First-principles data

Formula  System  Method  Remark  Result
pristine Cu(111)  surface Cu atom (bonded to 9 Cu, and to Cl of the adsorbate; 0.1 Å above the adsorbate-free surface's top heavy atom; one of 3 alike) beside the adsorbed product of the step AlCl3 → AlCl2* + Cl*, 1.14 nm⁻² coverage  r²SCAN ΔSCF on r²SCAN+rVV10 geometries  its lab check passed, but had no case like this; the product may have lower forms  Cu 2p3/2 binding energy (referenced to the Fermi level, calibrated to one measured line) 932.55 eV; Cu 2p3/2 chemical shift referenced to the substrate's own Cu 2p3/2 line -0.25 eV; initial-state contribution to the substrate-referenced copper 2p3/2 binding-energy shift -0.36 eV; relaxation contribution to the Cu 2p3/2 chemical shift with respect to the substrate peak 0.11 eV
pristine W(110)  Cu atom (in C5H7CuO2; bonded to 2 O, and to 2 W of the surface) of the adsorbed product of the step Cu(acac)2 → Cu(acac)* + acac*, 0.88 nm⁻² coverage  r²SCAN ΔSCF on r²SCAN+rVV10 geometries  its lab check passed, but had no case like this; its calibration, in a metal, may not carry over; the product may have lower forms; less sure for a transition metal in a compound  Cu 2p3/2 binding energy (referenced to the Fermi level, calibrated to one measured line) 932.46 eV
clean (111)-oriented Cu₂O surface  surface Cu atom (bonded to O, and to O of the adsorbate; 0.5 Å below the adsorbate-free surface's top heavy atom; one of 2 alike) beside reacted 2,2,6,6-tetramethyl-3,5-heptanedione (enol) (split into C11H19O2 (on Cu) and H (on O)), 0.81 nm⁻² coverage  PBEsol ΔSCF on r²SCAN+rVV10 geometries  its lab check passed, but had no case like this; another termination may be more stable; the surface is metastable, as it has a lower form; includes a rearrangement of the slab; its calibration, in a metal, may not carry over; other products may be lower; less sure for a transition metal in a compound  BE(Cu 2p3/2) relative to E_vac of the surface prior to adsorption (single-line experimental calibration) 937.58 eV